SrSn2Te3 (P-3m1), (11-20) surface, 11.3 Å film by revTPSS -> electron affinity 3.49 eV
NbSiSb (P4/nmm, no. 129), Bi_Sb defect, sublattice concentration 1/8 by MS-B86bl (remark: doubtful: it includes the strain energy of another functional's geometry) -> substitution energy 0.82 eV